O vacancy with added F near the interface of amorphous Al2O3 on β-Ga2O3(-201), depth in a-Al2O3 = 1.0 Å, relative to interface 2
functional: DFT-r2SCAN
remark: one site in one model; a lower structure may be missing; not checked against measurements
passivation reaction energy (negative if exothermic) exchanging atoms with F2 molecules (Fermi level at mid-gap of β-Ga2O3): -4.21 eV
passivation reaction energy (negative if exothermic) from HF, releasing 1/2 H2 (Fermi level at mid-gap of β-Ga2O3): -1.39 eV

V_Se with an added F in the near-interface region of amorphous Al2O3 on a WSe2 monolayer, at a depth of 1.6 Å in single-layer WSe2 from interface 1
functional: HSE06+D3(BJ)
remark: one site in one model; includes a wider rearrangement of the stack; not checked against measurements
passivation energy with atoms taken from or released to F2 molecules, EF at mid-gap of 1L WSe2 (negative exothermic): -4.47 eV
passivation reaction energy (negative if exothermic) from HF, releasing 1/2 H2 (Fermi level at mid-gap of monolayer WSe2): -1.57 eV